Calculated properties

| compound | symmetry | functional | result |
|---|---|---|---|
| ZrTiPt2Si2 | P-4m2 | PBEsol | V/N 17.6 Å3/atom |
| tetragonal ordered Cd0.6Zn0.4S | I-4m2 | mBEEF | theoretical VBM–CBM gap 2.15 eV |